{"formula": "N_O in a-InGaZnO₄", "case": "O site originally coordinated by three Zn (1.92, 1.95, 2.22 Å) and one In (2.09 Å)", "xc": "r2SCAN", "remark": "a learned potential made the glass; not checked against measurements, and a related check on crystals missed; a single hole may be bound too weakly; one site in one model", "defect correlation energy U_eff [eV]": 0.68}
{"formula": "gaseous SnCl2(NMe3)", "case": "name: dichloro(trimethylamine)tin", "xc": "ωB97X-D3(BJ)", "Sn–Cl distance (center to ligand) [Å]": 2.400, "distance between the tin and nitrogen atoms [Å]": 2.368, "∠Cl–Sn–Cl [degrees]": 98, "Cl–Sn–N valence angle [degrees]": 89}